We ran GGA-PBEsol on the (001) surface plane of tetragonal Cu2Pt (I4/mmm, #139) (4.9 Å film) and found that its average nearest-neighbor distance is 2.568 Å, its extent of the slab's atomic coordinates along the surface normal is 3.345 Å and its minimum distance between any two atoms is 2.568 Å.
We ran GGA-PBEsol on the (10-10) surface plane of trigonal AuCuSb2 (P-3m1, #164) (11.1 Å film) and found that its average nearest-neighbor distance is 2.637 Å, its extent of the slab's atomic coordinates along the surface normal is 9.662 Å and its minimum distance between any two atoms is 2.593 Å.